At the PBE0-D3(BJ) level, gaseous WF6(NMe3) shows a d_min(W-F), central atom to ligand of 1.850 angstrom, an upper end of the range of central W to ligand F distances of 1.860 angstrom, a coordination bond length W-N, central atom to ligand of 2.449 angstrom, an intrinsic atomic orbital charge on the central W of 2.42 e and a QTAIM charge on the central W of 3.47 e.